When Sr₂Pt₃Zn (P6₃/mmc) is calculated with r²SCAN, the bulk modulus is 105 GPa.
We ran r²SCAN on Li₆NBr₃ (Ibca) and found that its bulk modulus is 26 GPa.
We ran r²SCAN on Gd₂Cu₂Cd (P4/mbm) and found that its bulk modulus is 70 GPa.
We ran r2SCAN+rVV10 on C₂₀H₁₈F₄N₂NiO₆ (P1̄) and found that its bulk modulus is 16 GPa.
When Y₂CoNiZn (Imm2) is calculated with r²SCAN, the bulk modulus is 88 GPa.
When La₂MgAu₃Ga₄ (P4̄m2) is calculated with r²SCAN, the bulk modulus is 90 GPa.
When BaSb₂S₄ (Cmcm) is calculated with r2SCAN+rVV10, the bulk modulus is 61 GPa.
When CrB-type HfAl is calculated with r²SCAN, the bulk modulus is 124 GPa.
When CaAl2SiO6 (Cc) is calculated with r²SCAN, the bulk modulus is 146 GPa.
We ran r²SCAN on KSr3RhO6 (R-3c) and found that its bulk modulus is 86 GPa.
When ScGaSi (C2/m) is calculated with r²SCAN, the bulk modulus is 97 GPa.
When NiAs-type MoN (P63/mmc) is calculated with r²SCAN, the bulk modulus is 373 GPa. Experimentally, MoN (δ, hexagonal) has a bulk modulus of 345 GPa.
We ran r²SCAN on NdCuSe₂ (P2₁/c) and found that its bulk modulus is 68 GPa.
We ran r²SCAN on La₂Nb₃Si₄ (P2₁/c) and found that its bulk modulus is 124 GPa.
We ran r²SCAN on ordered Hf₀.₂₅Zr₀.₇₅As₀.₅P₀.₅ (P3m1) and found that its bulk modulus is 137 GPa.
When BaSr₂F (Fd3̄m) is calculated with r2SCAN+rVV10, the bulk modulus is 20 GPa.